linear response in r2SCAN predicts that PrSi (Pnma) has an electron-phonon coupling λ of 0.40.
linear response in PBEsol gives Ti₂Mo₂C₃ (C2/m, no. 12) an electron-phonon coupling λ of 0.30.
linear response in r2SCAN predicts that La3Os (Pnma) has an electron-phonon coupling λ of 1.43.
linear response in r2SCAN gives Sr4GaSi3 (Pmm2) an electron-phonon coupling λ of 0.19.
linear response in r2SCAN predicts that ordered Hf₀.₁₂₅Zr₀.₈₇₅ (P6̄m2, no. 187) has an electron-phonon coupling λ of 0.50.
linear response in r2SCAN predicts that ordered TbSe₀.₅S₀.₅ (R3̄m, no. 166) has an electron-phonon coupling λ of 0.41.
linear response in r2SCAN gives BaYZn2Ge2 (P-3m1) (spin-orbit: if heavy) an electron-phonon coupling λ of 0.616.
linear response in r2SCAN predicts that cubic perovskite BaNbO₃ (Pm3̄m, no. 221) has an electron-phonon coupling λ of 0.20.
linear response in r2SCAN gives Zr₃ON (C2/m, no. 12) (spin-orbit: if heavy) an electron-phonon coupling λ of 0.66.
linear response in r2SCAN gives Ag₅Au₄Sn (P1̄, no. 2) an electron-phonon coupling λ of 0.35.
linear response in PBEsol predicts that Ti₄CN₃ (Pm3̄m, no. 221) has an electron-phonon coupling λ of 0.52.
linear response in r2SCAN predicts that LaRhGa4 (Pmma) (spin-orbit: if heavy) has an electron-phonon coupling λ of 0.44.